Simulation summary

Task: estimate the rev-vdW-DF2 result for the reaction Rh(Cp)* → Rh* + (Cp)* on Rh(211) (remark: this method puts whole depositions too far uphill).
Answer: reaction energy relative to isolated adsorbed species, without coadsorbate interactions 0.12 eV

Q: What does r²SCAN give for a-Ga-Zn-O (Ga:Zn = 2:1) containing an H_i defect (+1 charge state, OH with O bonded to Ga (1.95 Å) and Zn×2 (2.10/2.10 Å), d(H···O) = 1.75 Å to the next O) (remark: a learned potential made the glass; this method's wavenumbers just missed their lab check)?
A: The harmonic O-H stretching frequency is 3054 cm^-1, the interatomic distance of the O–H bond is 1.000 Å and the Bader atomic charge of H is 0.63 e.

Q: What does r²SCAN give for tetragonal-phase MoSi2(110) / TiN(111) (N-terminated) coincidence interface containing interstitial F (lowest-energy site, one solute atom per 0.71 nm², 4:9 surface unit cell match, twist angle 0.1°, TiN strain 0.9% and 0.6%) (remark: an idealized interface, with no sites tried inside the TiN)?
A: The shortest F–Si interatomic distance involving the solute is 1.66 Å, the Bader charge on the F solute atom is -0.91 e and the F solute Voronoi volume is 14.0 Å³.

Q: What does ωB97X-D3(BJ) give for gaseous OBr2⁺ (doublet, cation of: oxygen dibromide)?
A: The ZPE correction is 0.088 eV.

Task: estimate the PBE0-D3(BJ) on r²SCAN+rVV10 geometries result for one Ar atom in Si36O75H6 model of amorphous SiO2 with a 1:6 OH-to-Si ratio (min.-energy site, 1 cell, d(center–nearest atom) = 3.01 Å in pristine glass, min. contact d(Ar···O) = 3.11 Å) (remark: not checked against measurements; the glass is a bond-switching model).
Answer: insertion energy (from the gas phase, negative when bound) -0.18 eV

Q: What does B3LYP-D4/C-PCM with no outer waters give for [Ru(NO3)(H2O)5]²⁺ in aqueous solution (octahedral, doublet, ligand bound by 1 O; ligand, in any protonation state: nitrate)?
A: The Ru–O(ligand) bond length is 2.000 Å, the shortest Ru–OH2 bond length is 2.030 Å and the longest Ru–O(aqua) distance is 2.095 Å.

Task: estimate the optB88-vdW//rev-vdW-DF2 result for SiH3 adsorbed on Si-terminated tetragonal MoSi2(112) precovered with 16.9 Si per nm² (1.24 nm² cell) (remark: the same calculation in rev-vdW-DF2 missed its lab check on clean surfaces; the surface itself rearranges; the layer rearranges into a lower form than its reference; the layer has a lower arrangement that the search missed).
Answer: formation energy (reference species: SiH4(g), H2(g)) -0.92 eV and weakening of adsorption relative to the clean surface (positive if weaker) -0.11 eV

Task: estimate the transition-state theory on rev-vdW-DF2//r²SCAN+rVV10 result for the reaction O-H* + SiHCl3 → O-SiCl3* + H2 on amorphous SiO2 with 4.1 OH per nm² (1.45 nm² cell, gas at 10 Pa) (remark: this method missed its lab check on sticking probabilities; one patch of a glass that a learned potential made; the slab has a lower form; with estimated vibrations).
Answer: log10(k/s⁻¹) from the adsorbed state at 250 °C -0.9

Task: estimate the HSE06 result for the complex formed by gallium on the zinc site and an oxygen monovacancy in InGaZnO4 [P2/m] (no cation disorder, O site with first shell of 3 In + 1 Zn at mean distance 2.12 Å, net spin moment 0 μB in charge state +3 and 1 μB in charge state +2) (remark: one charge is never the lowest (negative U); the pair isn't bound at some charges; such energies were too low in their lab check).
Answer: vertical photoionization energy for electron emission from charge state +2 1.55 eV and vertical emission energy for recombination of a valence band hole with the defect in charge state +2 1.47 eV

Task: estimate the ωB97M-V//ωB97X-D3(BJ) result for the gas-phase bond fission of WF2(OH) yielding WF(OH) + F (remark: not checked against measurements; a ground state's spin is unsure).
Answer: bond cleavage energy at 0 K 5.18 eV

Task: estimate the r²SCAN result for an O atom (bonded to 3 In and 1 Zn at 1.95 to 2.30 Å) in amorphous ternary oxide containing indium and zinc in a mole ratio of 1 to 1 (defect-free, melt-quenched sample 3) (remark: such values missed their lab check; a learned potential made the glass).
Answer: ¹⁷O QCC (C_Q) -1.83 MHz and η (EFG) 0.49

Q: What does CCSD(T)//ωB97X-D3(BJ) give for the gas-phase dissociative electron attachment e⁻ + AlCl(NH2)2 → AlCl(NH2)⁻ + NH2 (remark: not checked against measurements)?
A: The thermochemical threshold E_th(0 K) is 2.86 eV.

Q: What does B2GP-PLYP-D3(BJ)//ωB97X-D3(BJ) give for the gas-phase ion-pair formation e⁻ + SeMe(vinyl) → SeMe⁻ + C2H3⁺ + e⁻ (remark: not checked against measurements)?
A: The thermochemical threshold E_th(0 K) is 10.03 eV.

Task: estimate the r²SCAN result for Tl-doped In2O3 (Ia-3, 6.25% of In sites substituted, 1.9×10²¹ cm⁻³) (periodic array of neutral dopants, site beside 6 O, at the undoped r2SCAN lattice, site symmetry 2) (remark: not checked against measurements; another form is close in energy, and other methods may prefer it).
Answer: dopant-induced linear strain normalized to dopant density 1.44 Å³ and calculated band gap change due to dopant-induced lattice strain alone -0.047 eV

Task: estimate the rev-vdW-DF2//r²SCAN+rVV10 result for the etch step (*N)2(*NH)SiBr + HF(g) + H2O(g) → (*N)2(*NH)SiF + HBr(g) + H2O(g) (HF replacing Br, with H2O as the proton's relay) on β-Si3N4(0001) with 6.0 NH2 and 6.0 NH per nm² (1.50 nm² cell) (remark: r2SCAN+rVV10 missed its lab check on barriers; a higher saddle may lie on the way; the saddle covers only part of the step).
Answer: energy barrier from the adsorbed reactants to the transition state 1.43 eV, ΔE_TS vs. isolated reactants 0.29 eV and backward barrier from the surface-bound products 1.53 eV

Task: estimate the r²SCAN result for a boron atom occupying a hafnium lattice site in monoclinic HfO2 [P2_1/c] (charge state -1).
Answer: QTAIM charge of a single Hf atom 3.4 Å away from the defect centre 2.63 e, QTAIM charge of a single Hf atom 3.6 Å away from the defect centre 2.66 e, QTAIM charge of a single Hf atom 3.8 Å away from the defect centre 2.65 e and QTAIM charge of a single Hf atom 3.9 Å away from the defect centre 2.65 e

Task: estimate the optB88-vdW//rev-vdW-DF2 result for Al/Co-terminated CoAl(110) with adsorbed Al(C2H5)2 (remark: the same calculation in rev-vdW-DF2 missed its lab check).
Answer: energy of formation from Al(s), CH4(g) and H2(g) 1.09 eV

Q: What does RPBE on rescaled r²SCAN geometries give for the N–vacancy complex in Cu [Fm-3m] (N neighboring 5 Cu, incl. vacancy formation, μ_N from NH3 with H2 as product) (remark: not checked against measurements)?
A: The dissolution energy neglecting zero-point vibrations is 3.83 eV and the solution energy E_sol with r²SCAN ZPE is 3.41 eV.

Q: What does rev-vdW-DF2//r²SCAN+rVV10 give for atomic F adsorbed on a free monolayer of h-BN (0.74/nm² coverage) (remark: not checked against measurements; the gap nearly closes, so it's sensitive to the cell and method)?
A: The adsorption energy (negative if bound) is -1.96 eV and the energy of adsorption from half an isolated F2 molecule is -0.78 eV.

Q: What does RPBE ΔSCF on r²SCAN+rVV10 geometries give for a surface Mo atom (bonded to H and 10 Mo, and to S of the adsorbate; 0.1 Å above the adsorbate-free surface's top heavy atom) beside reacted HexSH (split into C6H13S (on Mo) and H (on Mo)) on Mo(110) (clean surface) (adsorption density 0.89 nm⁻²) (remark: its lab check passed, but had no case like this; other products may be lower)?
A: The E_B(Mo 3d5/2) (E_F = 0, calibrated to one experimental line) is 227.85 eV and the Mo 3d5/2 CLS relative to the substrate component is -0.04 eV.

Q: What does ωB97M-V//r²SCAN+rVV10 give for CoCp(CO)2 adsorbed on fluorinated β-Ga2O3(010), with 2.9 terminal F and 8.7 bridging F per nm² (undissociated, 0.73 molecules/nm²) (remark: not checked against measurements; the surface is metastable, as it has a lower form; a bond of the surface opens)?
A: The adsorption energy (negative if bound) is -1.85 eV.

Task: estimate the transition-state theory on rev-vdW-DF2//r²SCAN+rVV10 (no better than guessing on published processes) result for the initial uptake of tetrakis(dimethylamido)hafnium after the inhibitor butanal (100 Pa; a full layer wherever it stays) on bare W(110) as against amorphous HfO2 with 6.7 × 10¹⁴ OH/cm² (precursor partial pressure 10 Pa) (remark: this method missed its lab check on sticking probabilities; first steps on ideal surfaces, not a film's selectivity; one patch of a glass that a learned potential made; this approach missed its lab check on selectivity; uptake on HfO2 is rough; uptake on W(110) may be too high).
Answer: log10[uptake rate on W(110) / uptake rate on HfO2] at 150 °C -19.7, log10[uptake rate on W(110) / uptake rate on HfO2] at 250 °C -18.0 and log10[uptake rate on W(110) / uptake rate on HfO2] at 350 °C -16.6

Task: estimate the r²SCAN (VASP) result for C_Si at the (111) intrinsic stacking fault in Si [Fd-3m] (charge state 0).
Answer: net atomic charge of C from Bader analysis, site nearest the fault plane -2.4 e, minimum C–Si separation for the site nearest the fault plane 2.011 Å, C off-site displacement (site nearest the fault plane) 0.01 Å, Q_Bader(C), far from the fault -2.4 e, shortest C–Si bond length far from the fault 2.013 Å and distance of the C atom from its ideal site in the bulk-like region far from the fault 0.00 Å

Task: estimate the PBE0-D3(BJ) result for gaseous PMe2(OEt).
Answer: coordination bond length P-C, central atom to ligand 1.828 Å, coordination bond length P-O, central atom to ligand 1.654 Å, q_IAO of the central P 0.80 e and net Bader charge on the P center 1.82 e